Sr2ZrTiO6 [Amm2] / DFT-PBE / E_form -3.20 eV atom⁻¹
InGa2As3 [C2221] / DFT-PBEsol / E_form -0.26 eV atom⁻¹
ZrSi5C5Sn [Cm] / DFT-PBE (remark: doubtful: it includes the strain energy of another functional's geometry) / E_form 0.15 eV atom⁻¹
Pt5NiGe2Si2 [Cm] / DFT-PBEsol (remark: doubtful: it includes the strain energy of another functional's geometry) / E_form -0.55 eV atom⁻¹